Computed values

We ran r2SCAN+rVV10 on the (001) surface plane of triclinic Pd(AsF$_{6}$)$_{2}$ (space group P$\bar{1}$, no. 2) (outermost layer F, subsurface F, F and As) and found that its moment within spheres of topmost atoms (Pd) is 1.47 μB.

When a tellurium-on-gallium antisite (Te$_{Ga}$) in tetragonal AgGaTe$_{2}$ (space group I$\bar{4}$2d, no. 122) (growth conditions giving the lowest defect formation energy) is calculated with r2SCAN+rVV10 with HSE06 band edges, the formation energy with Fermi level in mid gap is 1.57 eV.

We ran HSE on Al on Si's site next to F on O's site in ZrSiO4 (space group I41/amd) (remark: shallow levels aren't counted) and found that its highest stable charge is 1 e and its lowest stable charge is -1 e.

We ran r²SCAN on the (100) surface plane of tetragonal Zr$_{2}$PdSb$_{3}$ (space group P$\bar{4}$m2, no. 115) (outermost layer a half-occupied layer of ZrSb$_{2}$, subsurface ZrPdSb) and found that its work function is 4.43 eV.

We ran r2SCAN+rVV10 with HSE06 band edges on a magnesium-for-indium substitution (Mg$_{In}$) in rhombohedral HgInAsSe (space group R3m, no. 160) and found that its transition level above valence band (0/-1) is 0.02 eV and its transition level below conduction band (0/-1) is 0.18 eV.

We ran r2SCAN with HSE06 band edges on a silicon-on-boron antisite (Si$_{B}$) in trigonal LaSiBO$_{5}$ (space group P3$_{1}$, no. 144) (growth conditions giving the lowest defect formation energy) and found that its formation energy with Fermi level in mid gap is 0.47 eV.

We ran HSE on Co on Ta's site in Ba2InTaO6 (space group Fm-3m) and found that its transition level above valence band (-1/-2) is 1.55 eV, its transition level below conduction band (-1/-2) is 4.33 eV, its transition level above valence band (-2/-3) is 2.96 eV and its transition level below conduction band (-2/-3) is 2.92 eV.

When the (001) surface plane of monoclinic CaAlSiN$_{3}$ (space group P2$_{1}$, no. 4) (outermost layer 2 N, subsurface AlSi) is calculated with r²SCAN, the surface energy is 2.74 J/m2.